Simulation summary

Formula; Space group; System; Method; Remark; Result
hexagonal Sr5Bi3; #193; Ge substituting for Bi (Ge_Bi), substituted fraction x = 1/12; PET-MAD-S 1.6 (machine-learned potential); -; substitution energy E_sub 0.92 eV
trigonal TaPtS2Se2; #156; neutral vacant Se site (Va_Se) (next to 3 Pt), 24-atom cell, chemical potentials of the pure elements; vdW-DF3-opt2; doubtful: it includes the strain energy of another functional's geometry; defect formation energy 1.57 eV
ZrIrAs; P-6m2; -; r2SCAN; -; formation enthalpy -0.93 eV atom⁻¹
M'-gadolinium tantalate; -; -; OFR2; -; maximum local spin moment 6.649 Bohr magnetons